DFT results

* K2SeBr6 (Fm-3m): PBE conduction-band effective mass 0.36 m0
* GaAl<sub>3</sub>P<sub>2</sub>As<sub>2</sub> (Pm), +2.4% strain along the [001] axis, no transverse cell relaxation: PBEsol (remark: doubtful) conduction-band effective mass 0.16 m0
* rhombohedral LiNbO<sub>3</sub> (R3c), +1.6% (10-10) biaxial strain: PBEsol conduction-band effective mass 1.14 m0
* M'-YTaO<sub>4</sub>, at a pressure of 10 GPa: MS2 conduction-band effective mass 1.76 m0
* rock salt LiBr (Fm-3m), at a pressure of 1 GPa: PBE+D3(BJ) conduction-band effective mass 0.35 m0
* β-Zn<sub>2</sub>P<sub>2</sub>O<sub>7</sub> (C2/m): PBEsol conduction-band effective mass 0.41 m0
* La<sub>3</sub>YO<sub>6</sub> (R-3), -2% (0001) biaxial strain: PBE conduction-band effective mass 0.61 m0
* K4Au6S5 (P31m): PBEsol conduction-band effective mass 0.58 m0
* AlCl3, 2D form, -1% in-plane biaxial strain: PBE (remark: doubtful) conduction-band effective mass 1.57 m0
* TiSi<sub>3</sub>O<sub>8</sub> (Fmm2): r2SCAN (remark: doubtful) conduction-band effective mass 6.64 m0
* SrGa<sub>2</sub>As<sub>2</sub> (P2<sub>1</sub>/c): TASK (remark: doubtful) conduction-band effective mass 0.42 m0
* WMoSe<sub>3</sub>Te (P3m1), -0.75% [11-20] uniaxial strain: GLLB-SC (remark: doubtful) conduction-band effective mass 0.73 m0
* BaTiO<sub>3</sub> (Amm2), +1.5% (010) biaxial strain: PBEsol conduction-band effective mass 0.74 m0 [measured: BaTiO3 (P4mm): electron mass 6.5 m_e (n-type)]
* PbGeTi<sub>2</sub>O<sub>6</sub> (P4/mmm): PBEsol (remark: doubtful) conduction-band effective mass 0.63 m0
* InGa<sub>3</sub>Se<sub>2</sub>S<sub>2</sub> (P3m1): LDA conduction-band effective mass 0.12 m0
* Pb2OF5 (C2/m): PBEsol conduction-band effective mass 0.48 m0